Computed values

stannite-type CuZn2InS4 by r2SCAN → total magnetic moment per atom 0.0 μ_B/atom
LaSbTe3 (space group P2/c) by r2SCAN+rVV10 → total magnetic moment per atom 0.0 μ_B/atom
BaB5O4 (space group Pmn21) by PBEsol → total magnetic moment per atom 0.0 μ_B/atom
GaNbO3 (space group Pc) by r2SCAN → total magnetic moment per atom 0.0 μ_B/atom